| formula | symmetry | system | functional | result |
|---|---|---|---|---|
| SnFe3 | No. 194 | ruthenium substitutional on tin (RuSn), 1 in every 6 substituted | TASK | DOS near E_F (about ±0.4 eV) 0.670 states/eV per atom; spin polarization near E_F -47.09 %; cell spin magnetic moment 48.87 μ_B; highest spin magnetic moment among all atomic sites 2.759 μ_B |
| Ir5La2B4 | No. 69 | - | PBEsol | DOS near E_F (about ±0.4 eV) 0.274 states/eV per atom |